| Compound | Space group | Case | Functional | Remark | Result |
|---|---|---|---|---|---|
| HfSiO4 (hafnium silicate) | I41/amd, No. 141 | Ta atom occupying a Si lattice site (Ta_Si) | r2SCAN | - | Bader charge of the Ta atom in charge state +1 2.86 e; Bader charge of the Ta atom in charge state 0 2.44 e; Bader charge of the Ta atom in charge state -2 2.05 e; Bader charge of the Ta atom in charge state -4 1.67 e; Bader charge of the Ta atom in charge state -5 1.44 e |
| ordered GeSe0.25S0.75 | P-1, No. 2 | Ta atom occupying a Ge lattice site (Ta_Ge), ordered-alloy cell, site 2i, S coordination number 3, mean interatomic distance to these S atoms 2.44 Å | r2SCAN+rVV10 | this charge state isn't settled | Bader charge of the Ta atom in charge state 0 1.47 e; Bader charge of the Ta atom in charge state -1 1.45 e |